Simulation summary

r2SCAN+rVV10 gives a surface Co atom (bonded to H and 9 Co; level with the adsorbate-free surface's top heavy atom; one of 4 alike) beside reacted SiH2Cl2 (split into Cl2Si (on Co) and 2 × H (on Co)) on bare Co(0001) (coverage 1.19 per nm²) (remark: other products may be lower) a r(Co-H) of 1.75 Å, a Co-Co bond length (min) of 2.40 Å and a longest Co–Co bond length of 2.48 Å.
r2SCAN+rVV10 predicts that a surface Co atom (bonded to H and 7 Si; 0.5 Å below the adsorbate-free surface's top heavy atom) beside reacted SiH3(NEt2) (split into C4H12NSi (on Co and Si) and H (on Co and Si)) on clean Si-Co-Si trilayer-terminated CoSi<sub>2</sub>(111) (at a coverage of 0.91/nm²) (remark: other products may be lower) has a r(Co-H) of 1.60 Å, a smallest bond length d(Co–Si) of 2.22 Å and a longest Co–Si bond length of 2.38 Å.